Computed values

Formula  Symmetry  Case  Method  Result
Ag8Al  C2/m  -  PET-OMat-S (machine-learned potential)  frequency of the lowest Γ-point optical mode (negative values denote imaginary frequencies) 73.34 cm-1
Cd₆TeS₅  #157  -  PBEsol  frequency of the lowest Γ-point optical mode (negative values denote imaginary frequencies) 37.75 cm-1
Cu₂C₃S₃  #2  -  PET-OMAD-S (machine-learned potential)  frequency of the lowest Γ-point optical mode (negative values denote imaginary frequencies) 42.87 cm-1
HgF  #139  under 0.5 GPa pressure  rev-vdW-DF2  frequency of the lowest Γ-point optical mode (negative values denote imaginary frequencies) 43.66 cm-1
TiNbSb  #107  -  PBEsol  frequency of the lowest Γ-point optical mode (negative values denote imaginary frequencies) 173.3 cm-1
VGa  #63  -  PBEsol  frequency of the lowest Γ-point optical mode (negative values denote imaginary frequencies) 36.83 cm-1
CO2  P42/mnm  -  rVV10  frequency of the lowest Γ-point optical mode (negative values denote imaginary frequencies) 101.3 cm-1
KRb₅Cu₂Br₄  #12  -  PBEsol  frequency of the lowest Γ-point optical mode (negative values denote imaginary frequencies) 39.92 cm-1; direction-averaged optical dielectric constant 3.234; direction-averaged n(0) 1.798
C₃H₆N₈O  #14  under 2 GPa pressure  PET-OMat-S+D3(BJ) (machine-learned potential)  frequency of the lowest Γ-point optical mode (negative values denote imaginary frequencies) 42.61 cm-1
Ba₄Zn₆AlTlSn₈  #121  -  PET-OMat-S (machine-learned potential)  frequency of the lowest Γ-point optical mode (negative values denote imaginary frequencies) 44.19 cm-1
NiCu₄Al₅  #156  -  PET-OMat-S (machine-learned potential)  frequency of the lowest Γ-point optical mode (negative values denote imaginary frequencies) 34.67 cm-1
Y₂AuZn₃  #99  -  PBEsol  frequency of the lowest Γ-point optical mode (negative values denote imaginary frequencies) 65.73 cm-1
Rb2LiNF6  Fm-3m  -  PBEsol  frequency of the lowest Γ-point optical mode (negative values denote imaginary frequencies) -300.2 cm-1; direction-averaged optical dielectric constant 3.026; direction-averaged n(0) 1.740; optical birefringence (extraordinary minus ordinary) 0.000
Y₃Tl  #221  -  PBEsol  frequency of the lowest Γ-point optical mode (negative values denote imaginary frequencies) 86.23 cm-1
UNi₄Al  #216  +3% (001) biaxial strain, out-of-plane dimension fixed  PBEsol  frequency of the lowest Γ-point optical mode (negative values denote imaginary frequencies) -47.67 cm-1
Mg₄La₄Li₃CdIn₄  #215  -  PBEsol  frequency of the lowest Γ-point optical mode (negative values denote imaginary frequencies) 44.90 cm-1